Calculations on MgAg6Al (space group #123) with PBEsol yield a density of states within about 0.2 eV of the Fermi level of 0.275 states/eV per atom. Calculations on CuGeAsTe (space group R3m) (on the lattice of CuSiAsTe) with TM yield a density of states within about 0.2 eV of the Fermi level of 0.265 states/eV per atom and a mean Fermi velocity of 4.706 10⁵ m/s. With r2SCAN, we obtain for MnCo4Cd2In (space group #47) (lattice fixed to that of MnCo4Al2In) a density of states within about 0.2 eV of the Fermi level of 0.485 states/eV per atom, a spin polarisation near the Fermi level of -27.72 % and a largest spin moment on one atom of 3.356 μB. Calculations on ScZrRuFe (space group #216) with AM05+SOC yield a density of states within about 0.2 eV of the Fermi level of 0.876 states/eV per atom. Calculations on TiTa2W3 (space group P4/mmm) with PBEsol yield a density of states within about 0.2 eV of the Fermi level of 1.032 states/eV per atom, a shear modulus (Hill average) of 68.35 GPa, a Young's modulus (Hill average) of 187.3 GPa, an elastic constant C11 of 348.0 GPa, an elastic constant C12 of 185.3 GPa and an elastic constant C13 of 189.2 GPa. Calculations on TaPt2 (space group #63) with r2SCAN yield a density of states within about 0.2 eV of the Fermi level of 0.345 states/eV per atom, a Drude plasma energy (mean over directions) of 4.353 eV and a resistivity times mean free path, ρλ (mean over directions) of 15.82 10⁻¹⁶ Ω m². Calculations on BaMgAu2Si2 (space group #164) with LDA yield a density of states within about 0.2 eV of the Fermi level of 0.420 states/eV per atom. With optB88-vdW, we obtain for elemental rhodium (space group #194) (under biaxial strain of -2% in the (0001) plane) a density of states within about 0.2 eV of the Fermi level of 1.376 states/eV per atom. Calculations on RuZnGaAl (space group #216) with PBEsol yield a density of states within about 0.2 eV of the Fermi level of 0.527 states/eV per atom, a mean Fermi velocity of 5.544 10⁵ m/s, a Drude plasma energy (mean over directions) of 6.021 eV and a resistivity times mean free path, ρλ (mean over directions) of 8.739 10⁻¹⁶ Ω m². Calculations on Ti2ZnSn (space group #139) with WC+SOC yield a density of states within about 0.2 eV of the Fermi level of 0.775 states/eV per atom and a mean Fermi velocity of 3.259 10⁵ m/s. With r2SCAN, we obtain for IrCuAl2 (space group #187) (lattice fixed to that of NiCuAl2) a density of states within about 0.2 eV of the Fermi level of 0.463 states/eV per atom, a Drude plasma energy (mean over directions) of 6.935 eV, a Drude plasma energy (in the basal plane) of 6.033 eV, a Drude plasma energy (along c) of 8.455 eV, a resistivity times mean free path, ρλ (mean over directions) of 8.307 10⁻¹⁶ Ω m² and a resistivity times mean free path, ρλ (in the basal plane) of 9.397 10⁻¹⁶ Ω m². With r2SCAN, we obtain for TiNbP2 (space group #164) (lattice fixed to that of TiWP2) a density of states within about 0.2 eV of the Fermi level of 0.634 states/eV per atom, a mean Fermi velocity of 3.357 10⁵ m/s, a Drude plasma energy (mean over directions) of 4.083 eV, a Drude plasma energy (in the basal plane) of 4.149 eV, a Drude plasma energy (along c) of 3.946 eV and a resistivity times mean free path, ρλ (in the basal plane) of 12.84 10⁻¹⁶ Ω m².